Compound & Symmetry & Case & Functional & Remark & Result \\
\hline
OH-terminated m-HfO$_{2}$($\bar{1}$11) (terminal OH: 2.3 nm⁻², bridging OH: 2.3 nm⁻²) & - & C atom (bonded to 2 H, C and P) of intact adsorbed BuPO3H2, areal coverage of 0.76 per square nanometer & PBEsol ΔSCF on r2SCAN+rVV10 geometries & its lab check passed, but had no case like this; at best metastable, as a reacted form is lower & core-level C 1s binding energy (from the vacuum level of the adsorbate-free surface, calibrated to one measured line) 290.22 eV \\
hydroxylated monoclinic ZrO2(-111), with 4.5 bridging OH per nm² & - & Mo(CO)6 adsorbed, 1.33 nm² cell & r2SCAN+rVV10 & - & change in the cell's dipole moment on adsorption (positive if its positive end points outward) 0.16 e Å; zero-point correction to the adsorption energy 0.02 eV; harmonic entropy of adsorption (250 °C, 1 bar) -174 J/(mol K) \\
lone Pd adatom on a suspended 1H-MoS$_{2}$ sheet, one layer thick, with a 21.8° tilt boundary of pentagons and heptagons with S-S bonds & - & - & rev-vdW-DF2 on r2SCAN+rVV10 geometries & the same calculation in r2SCAN+rVV10 missed its lab check & binding energy (at its deepest site, against the free atom, positive if bound) 3.89 eV; energy relative to the free atom (at the transition state for passing through) -2.79 eV; energy relative to an adatom on the pristine sheet (at its deepest site) -1.55 eV; energy relative to an adatom on the pristine sheet (at the transition state for passing through) -0.44 eV \\
Si substituting for Ti at the (011) twin boundary in C54 TiSi2 & - & 0.88 solute atoms per nm², with a the shortest axis and c the longest & r2SCAN + Landauer transport & this method missed its lab check on pure metals' clean boundaries; may not be converged & specific resistance added to the clean boundary's 0.186 fΩ m²; specific resistance 1.01 fΩ m²; mean electron reflection probability 38.3 %; Landauer conductance per area 0.3780 ×10¹⁵ S/m² \\
Cl atom loss from gaseous MoO$_{2}$Cl$_{2}$ to form MoO$_{2}$Cl & - & - & CCSD(T)//ωB97X-D3(BJ) & not checked against measurements; some of this molecule's thresholds have a large triples correction & bond dissociation energy at 0 K 4.19 eV \\
the aqueous equilibrium [Pb(NH3)3(H2O)2]²⁺ + NH3 ⇌ [Pb(NH3)4(H2O)]²⁺ + H2O & - & - & DLPNO-CCSD(T)/CBS//B3LYP-D4 plus ωB97M-V/SMD solvation with no outer waters & the same calculation in ωB97M-V/SMD missed its lab check; the method's mean absolute error on like measurements is 9.5 log units & log10 of the binding constant at 25 °C 0.3 \\
beta-Ga2O3 & C2/m & Se on O's site, threefold (two octahedral Ga neighbors) O site, neutral, averaged over directions & HSE06 (partly with r2SCAN force constants) + T-matrix and Boltzmann transport & the same calculation in r2SCAN missed its lab check & threshold defect concentration (lowering the lattice thermal conductivity at 300 K by 10%) 7.7e+19 cm⁻³ \\
4H-silicon carbide & P6$_{3}$mc, No. 186 & interstitial H neighboring a B-for-C substitution, 4H structure, charge state 0, at the carbon site coordinated by 4 silicon atoms at 1.89 Å & r2SCAN meta-GGA & - & Bader charge of C (one atom 3.6 Å from the defect's centre) -2.72 e; Bader charge of Si (one atom 4.9 Å from the defect's centre) 2.73 e \\
hcp-Ru STGB (11$\bar{2}$1)[1$\bar{1}$00] with Ag solute & - & solute swapped for a Ru atom 1.9 Å from the plane of the boundary, one per 0.84 nm² of boundary area & r2SCAN meta-GGA & this method missed its lab check & segregation energy from a substitutional site in bulk Ru (negative if bound) -0.34 eV \\
dehydrated amorphous SiO$_{2}$ with 1.4 free OH groups per nm² and strained, exposed Si atoms & - & HfCl4 adsorbed on a full inhibitor layer of aniline (bound by aniline → C6H6N* + H*; 1.4 per nm²), less one molecule per cell,, surface cell area 1.45 nm² & r2SCAN+rVV10 & not checked against measurements; one patch of a glass that a learned potential made; the slab has a lower form & molecular adsorption energy (negative if bound) -1.45 eV \\
amorphous oxide of In and Ga in the atomic ratio 1:5 & - & O atom (bonded to 2 In and 2 Ga; 3.84 Å from the defect) at interstitial H (charge -1; as a hydroxyl; nearest metals Ga at 2.4 Å, Ga at 2.7 Å, In at 2.7 Å, Ga at 2.9 Å and Ga at 3.6 Å) & HSE06 on r2SCAN geometries & such values missed their lab check; a learned potential made the glass; metals trap two of the electrons, and in HSE06 such forms are almost never as stable as charge +1; includes a lasting rearrangement of the glass & quadrupole coupling C_Q of ¹⁷O -3.38 MHz \\
monatomic hydrogen adsorbed on the (111) facet of Ir after adsorption of ethyl-Cp groups to an areal density of 2.5 nm⁻² & - & supercell area of 1.61 nm² & rev-vdW-DF2 & this method missed its lab check on clean surfaces; the clean surface's cell may differ in width & change in adsorption energy from the clean surface (positive if weaker) 0.07 eV \\
one Cu atom on free-standing pristine graphene, at 6% biaxial tension & - & at the transition state for passing through & r2SCAN+rVV10 & - & distance from the sheet's mid-plane 0.54 Å; Bader charge of Cu 0.75 e; shortest Cu-C distance 1.91 Å; deformation energy of the sheet 6.78 eV \\
the gas-phase dissociative electron attachment e⁻ + WOS2 → WOS + S⁻ & - & - & CCSD(T)//ωB97X-D3(BJ) & not checked against measurements; some of this molecule's thresholds have a large triples correction; a ground state's spin is unsure & thermochemical threshold energy at 0 K 2.66 eV \\
the gas-phase reaction MoCl5 + cyclo[OSiH2OSiH2] → Mo(OSiH2OSiH2Cl)Cl4 & - & second reactant: a molecular model of a siloxane ring of two Si; surface modeled: silica & PW6B95-D3(BJ)//ωB97X-D3(BJ) & not checked against measurements & activation enthalpy at 298 K (from separated reactants, doublet path) -43.6 kJ/mol \\
gaseous Ga(OMe)2⁺ & - & singlet, cation of: dimethoxogallium & ωB97X-D3(BJ) & - & zero-point energy 2.299 eV \\